AM05 run on trigonal Ga6PAs2Sb3 (P3m1, no. 156), neutral H interstitial (H_{i}), 36-atom cell, from the pure elements (remark: doubtful: it includes the strain energy of another functional's geometry) finished: E_f = 1.3 eV
DFT-LDA run on tetragonal Tl2CuNiF6 (P4/mmm, no. 123) (remark: not the ground state) finished: D(E) averaged from about 0.4 eV below to about 0.4 eV above E_F = 0.528 states/eV per atom, electron spin polarization in an energy window around E_F = -35.69 %, largest local magnetic moment (spin contribution) = 1.548 μB